Formula	Space group	Theory	Mean interatomic distance between ruthenium and its 12 nearest neighbouring atoms [angstrom]
RuCo4 intermetallic	C2/m	GGA-PBEsol	2.512